Calculated properties

When a pair made of a Si-on-C antisite defect and N at the C position in 4H-SiC (P6$_{3}$mc, #186) (4H polytype, charge 0, spin 1/2, on the hexagonal site of C and the quasi-cubic site of C, about Cs symmetry, nucleus: Si with 2 C at 1.87 Å, 1 N at 1.91 Å and 1 Si at 2.17 Å, with the most spin) is calculated with DD-PBE0 on HSE06 geometries (remark: this charge is never the stable one; the isotropic part lacks core polarization), the ²⁹Si isotropic hyperfine coupling constant is -101 MHz and the axial spin-dipolar term b of the ²⁹Si A-tensor (A∥ = a$_{iso}$ + 2b) is -15.1 MHz.
When a pair made of a substitutional S impurity and a substitutional Bi impurity in Si (charge 0, spin 1/2, about Cs symmetry, nucleus: Si with 4 Si at 2.34 to 2.36 Å, 5.82 Å from the atom with the most spin, mean of 2 alike) is calculated with PBEsol on HSE06 geometries (remark: probably depends on the cell's size; the isotropic part lacks core polarization), the ²⁹Si isotropic hyperfine coupling constant is -19.9 MHz and the axial spin-dipolar term b of the ²⁹Si A-tensor (A∥ = a$_{iso}$ + 2b) is -0.47 MHz.